Formula	System	Method	Remark	Result
TaF5* → TaF4* + F* on I-precovered, Si-terminated TaSi2(10-12) (6.5 I/nm²)	1.53 nm² cell	optB88-vdW//rev-vdW-DF2	the same calculation in rev-vdW-DF2 missed its lab check on clean surfaces' barriers; the search may have missed a lower arrangement of the layer	apparent activation barrier, referenced to the gas-phase reactant 0.86 eV
the reaction SiCl4* → SiCl3* + Cl* on Si-terminated NiSi2(111) precovered with 8.7 Cl per nm²	1.15 nm² cell	RPBE//rev-vdW-DF2	the barrier may be too high, as the path starts above the reactants' lowest state; the surface itself rearranges; the layer rearranges into a higher form than its reference, and a lower one may exist; the barrier may be too low, as DFT didn't follow the whole path	apparent activation barrier, referenced to the gas-phase reactant 4.07 eV
the reaction HCOOH* → HCOO* + H* on Ru(0001) precovered with 1.3 dmbd per nm²	1.59 nm² cell, dmbd: 2,3-dimethylbutadiene	optB88-vdW//rev-vdW-DF2	the same calculation in rev-vdW-DF2 missed its lab check on clean surfaces' barriers; any barrier to entering the layer is left out	apparent activation barrier, referenced to the gas-phase reactant -0.64 eV
SiH3N(CH3)2* → SiH2N(CH3)2* + H* on F-precovered, Si-terminated Mo3Si(110) (14.8 F/nm²)	1.35 nm² cell	RPBE//rev-vdW-DF2	the surface itself rearranges; counts from the reactant's rearranged layer; the top may be too high, as its layer is in a higher form than the reactant's; may include a further rebuilding of the surface; any barrier to entering the layer is left out; the saddle is mainly another motion than the bond's breaking	apparent activation barrier, referenced to the gas-phase reactant 1.63 eV
reaction C6H6* → cyclo[CCHCHCHCHCH]* + H* on Si-terminated tetragonal WSi2(112) precovered with 14.5 Si per nm²	1.24 nm² cell	r2SCAN+rVV10//rev-vdW-DF2	the same calculation in rev-vdW-DF2 missed its lab check on clean surfaces' barriers; the search may have missed a lower arrangement of the layer	apparent activation barrier, referenced to the gas-phase reactant 0.02 eV; transition-state destabilization relative to the clean surface, both energies referenced to the gas (positive = less stable) -0.30 eV
elementary step CH3OH* ⟶ CH3O* + H* on an Ir(111) surface precovered with hexafluoroacetylacetonate at 1.9 nm⁻²	1.61 nm² cell, hfac: hexafluoroacetylacetonate	r2SCAN+rVV10//rev-vdW-DF2	the same calculation in rev-vdW-DF2 missed its lab check on clean surfaces' barriers; the barrier may be too high, as the path starts above the reactants' lowest state; any barrier to entering the layer is left out	apparent activation barrier, referenced to the gas-phase reactant -0.11 eV
RhCl(CO)2(ad) → RhCl(CO)(ad) + CO(ad) on RhSi(011) (MnP prototype, axis lengths b < a < c, Si-terminated) with Si precoverage 12.6 nm⁻²	1.58 nm² cell	rev-vdW-DF2	this method missed its lab check on clean surfaces' barriers; the search may have missed a lower arrangement of the layer; only an estimate, as no saddle converged	apparent activation barrier, referenced to the gas-phase reactant -1.98 eV; transition-state destabilization relative to the clean surface, both energies referenced to the gas (positive = less stable) 1.04 eV
SiH4* → SiH3* + H* over Si-terminated CoSi2(111) in the presence of 3.4 acetylacetonate (acac) per nm²	1.49 nm² cell, acac: acetylacetonate	optB88-vdW//rev-vdW-DF2	the same calculation in rev-vdW-DF2 missed its lab check on clean surfaces' barriers; the layer has a lower arrangement that the search missed; the surface itself rearranges; counts from the reactant's rearranged layer; the top may be too high, as its layer is in a higher form than the reactant's	apparent activation barrier, referenced to the gas-phase reactant 0.98 eV